{"compound": "gaseous MoOCl⁻", "system": "triplet, anion of: chlorooxomolybdenum", "method": "ωB97M-V//ωB97X-D3(BJ)", "remark": "the singlet is spin-contaminated, so the true gap is probably about twice this; a ground state's spin is unsure", "singlet–triplet electronic energy gap (E_S − E_T) [eV]": 0.36}
{"compound": "gaseous WOBr3⁻", "system": "triplet, anion of: tribromooxotungsten", "method": "B2GP-PLYP-D3(BJ)//ωB97X-D3(BJ)", "remark": "the singlet is spin-contaminated, so the true gap is probably about twice this", "singlet–triplet electronic energy gap (E_S − E_T) [eV]": 0.26}
{"compound": "gaseous OsMe⁻", "system": "triplet, anion of: methylosmium", "method": "PBE0-D3(BJ)//ωB97X-D3(BJ)", "remark": "the singlet is spin-contaminated, so the true gap is probably about twice this; a ground state's spin is unsure", "singlet–triplet electronic energy gap (E_S − E_T) [eV]": 0.45}